Calculated properties

TASK run on hydrogen-decorated indium vacancy close to the a-Al2O3/bixbyite-In2O3(001) interface, in bixbyite In2O3, 3.7 Å from interface 1 (remark: one site in one model; the same calculation in HSE06 missed its lab check) finished: +2/+1 transition level above the VBM of bixbyite In2O3 = 0.00 eV, +1/-1 transition level above the VBM of bixbyite In2O3 = 0.65 eV, +1/-2 transition level above the VBM of bixbyite In2O3 = 0.62 eV